DFT results

r2SCAN meta-GGA run on Au₂Zn [#164] finished: shear modulus = 21 GPa, tensile modulus = 61 GPa
GGA-PBEsol run on Fe₂GaTe [#194] finished: incompressibility = 45 GPa
DD-r²SCANH with spin-orbit coupling run on Na₂Lu₄Si₉ON₁₆ [#8] finished: DD-r2SCANH minimum direct gap minus fundamental gap = 0.69 eV
r2SCAN meta-GGA run on K₃ScAs₂ [#72] finished: shear modulus = 11 GPa, tensile modulus = 27 GPa